Calculated properties

We ran RPBE//rev-vdW-DF2 on the H-transfer step from adsorbed Pt(CH2CHCH2) to the Pt(111) surface, Pt(CH2CHCH2)* → Pt(CH2CHCH)* + H* (remark: this method puts whole depositions too far uphill) and found that its reaction energy (each species adsorbed separately) is 0.58 eV. We ran RPBE//r2SCAN+rVV10 on the reaction SiCl2* → SiCl* + Cl* (decomposition of an adsorbed fragment; the group's Cl moves to a surface Si atom that is bonded to its site) bridging neighbouring atoms of two dimers in one row (Si and Si) on otherwise clean Si(001)-2×1 (2.36 nm² cell) (remark: not checked against measurements; a state with two lone dangling bonds may have a lower, spin-polarized form) and found that its reaction energy is -0.32 eV.